Computed values

We ran LAK on r2SCAN geometries on an O atom (bonded to 1 In, 2 Ga and 1 Zn; 2.61 Å from the defect) at an O vacancy holding two H (charge +2; as one H on metal and a hydroxyl; the missing O was bonded to 3 In and 1 Zn; nearest metals In at 2.1 Å, In at 2.1 Å, In at 2.6 Å, Zn at 2.7 Å and Ga at 3.2 Å) in amorphous InGaZnO4 (cooled at 3 K/ps) (remark: such values missed their lab check; a learned potential made the glass) and found that its quadrupole coupling C_Q of ¹⁷O is 2.01 MHz.